A nanosheet of monoclinic NbTi2Te6 (C2/m) (1 layer) was studied in LDA, where its work function equals 4.90 eV.